tetragonal Al2ScLaO6 in P4/mmm
functional: r2SCAN
mh* (harmonic average over directions): 0.861 m_0

triclinic C3H6N8 in P-1, P = 2 GPa
functional: r²SCAN+D3(BJ)
d_max from C to its first coordination shell: 1.386 Å
volumetric strain: -7.068 %

tetragonal PbMn3 in P4mm
functional: r2SCAN
near-Fermi-level density of states (DOS, window half-width ≈ 0.4 eV): 0.718 states/eV per atom
largest single-site spin moment (m_max): 3.948 μ_B

cubic IrZrLiSi in F-43m
functional: r2SCAN
effective mass of electrons: 0.44 m_0

Mn in P63/mmc, at 15 GPa
functional: PBEsol
near-Fermi-level density of states (DOS, window half-width ≈ 0.2 eV): 1.248 states/eV per atom

orthorhombic MnCa2Se3 in Cmcm, ferromagnetic (001) sheets with alternating magnetization
functional: LDA
net spin moment: 0.00 μB per atom

hexagonal AlHf5 in P-62m
functional: OFR2
formation energy: -0.12 eV/atom

Sc4GeSe3 in P2/c
functional: PET-MAD-S 1.6 (machine-learned potential)
average volume per atom: 20.7 Å³/atom